Crystal	Symmetry	Method	Result
intermetallic ScMgInGa	Pmmm, orthorhombic	r²SCAN	4s orbital population per Ga atom (occupied states) 1.3; band center ε_4s − E$_F$ of occupied Ga states -6.26 eV; 4p orbital population per Ga atom (occupied states) 2.6; band center ε_4p − E$_F$ of occupied Ga states -2.68 eV
SbTe$_4$V	C2/m, monoclinic	r2SCAN+rVV10	3d orbital population per V atom (occupied states) 3.8; band center ε_3d − E$_F$ of occupied V states -1.48 eV; 5s orbital population per Sb atom (occupied states) 1.7; band center ε_5s − E$_F$ of occupied Sb states -9.44 eV; 5p orbital population per Sb atom (occupied states) 2.8; 5s orbital population per Te atom (occupied states) 1.9
ZrCo6Sn6	P6/mmm	r²SCAN	5p orbital population per Sn atom (occupied states) 2.9; band center ε_5p − E$_F$ of occupied Sn states -4.02 eV
Fe$_2$Pd$_9$Te (iron palladium telluride)	P4/mmm, tetragonal	r²SCAN	5p orbital population per Te atom (occupied states) 3.9; band center ε_5p − E$_F$ of occupied Te states -5.14 eV
Cs$_2$SnO$_2$ (cesium tin oxide)	P2$_1$2$_1$2$_1$, orthorhombic	r2SCAN+rVV10	5p orbital population per Cs atom (occupied states) 5.9; Cs 5p-band center vs. VBM (occupied states) -8.68 eV; 5s orbital population per Sn atom (occupied states) 1.3; Sn 5s-band center vs. VBM (occupied states) -4.88 eV; 5p orbital population per Sn atom (occupied states) 1.5; Sn 5p-band center vs. VBM (occupied states) -2.42 eV
intermetallic CaMgPd$_2$Ga$_2$	P$\bar{3}$m1, trigonal	r²SCAN	4d orbital population per Pd atom (occupied states) 9.4; band center ε_4d − E$_F$ of occupied Pd states -3.37 eV; 4s orbital population per Ga atom (occupied states) 1.4; band center ε_4s − E$_F$ of occupied Ga states -6.37 eV; 4p orbital population per Ga atom (occupied states) 2.6; band center ε_4p − E$_F$ of occupied Ga states -2.54 eV
intermetallic MgPdAu$_4$	C2/m, monoclinic	r²SCAN	4d orbital population per Pd atom (occupied states) 9.5; band center ε_4d − E$_F$ of occupied Pd states -2.41 eV; 5d orbital population per Au atom (occupied states) 9.8; band center ε_5d − E$_F$ of occupied Au states -4.54 eV
Mo$_{12}$FeSi$_3$ (molybdenum iron silicide)	Pmmm, orthorhombic	r²SCAN	4d orbital population per Mo atom (occupied states) 5.3; band center ε_4d − E$_F$ of occupied Mo states -3.00 eV; 3d orbital population per Fe atom (occupied states) 6.5; band center ε_3d − E$_F$ of occupied Fe states -3.20 eV; 3p orbital population per Si atom (occupied states) 2.8; band center ε_3p − E$_F$ of occupied Si states -4.35 eV
Fe$_2$Mn$_3$O$_{24}$P$_6$Sb	P1, triclinic	r2SCAN+U	3d orbital population per Mn atom (occupied states) 4.8; Mn 3d-band center vs. VBM (occupied states) -4.04 eV; 3d orbital population per Fe atom (occupied states) 6.1; Fe 3d-band center vs. VBM (occupied states) -3.41 eV; 5s orbital population per Sb atom (occupied states) 0.7; Sb 5s-band center vs. VBM (occupied states) -11.59 eV
ferroelectric H$_2$O$_4$PRb	-	r²SCAN	4p orbital population per Rb atom (occupied states) 6.0; Rb 4p-band center vs. VBM (occupied states) -8.01 eV; 1s orbital population per H atom (occupied states) 0.4; H 1s-band center vs. VBM (occupied states) -7.14 eV; 3p orbital population per P atom (occupied states) 1.1; P 3p-band center vs. VBM (occupied states) -4.77 eV
NbFe$_4$B$_2$ (niobium iron boride)	Cmmm, orthorhombic	r²SCAN	4d orbital population per Nb atom (occupied states) 4.1; band center ε_4d − E$_F$ of occupied Nb states -3.31 eV; 3d orbital population per Fe atom (occupied states) 6.7; band center ε_3d − E$_F$ of occupied Fe states -2.79 eV; 2p orbital population per B atom (occupied states) 2.7; band center ε_2p − E$_F$ of occupied B states -4.38 eV
NaSr$_3$UO$_6$ (sodium strontium uranium oxide)	R$\bar{3}$c, rhombohedral	r2SCAN+U	6d orbital population per U atom (occupied states) 1.7; U 6d-band center vs. VBM (occupied states) -3.99 eV; 5f orbital population per U atom (occupied states) 2.7; U 5f-band center vs. VBM (occupied states) -1.66 eV; 2p orbital population per O atom (occupied states) 5.0; O 2p-band center vs. VBM (occupied states) -2.86 eV